When WO3 (space group Pm-3m) (-0.5% biaxial strain in the (001) plane) is calculated with DFT (PBEsol), the density is 7.075 g/cm³, the mean distance to the nearest neighbour is 1.894 Å, the shortest distance from W to its first shell of neighbours is 1.891 Å, the longest distance from W to its first shell of neighbours is 1.902 Å and the strain normal to the (001) plane is 0.072 %. In experiments on unstrained WO3 (monoclinic, P21/c), the density is 7.2 g/cm³.

When trigonal GaSbO4 (space group P3121) is calculated with PBE0@PBE, the calculated smallest direct gap is 4.644 eV.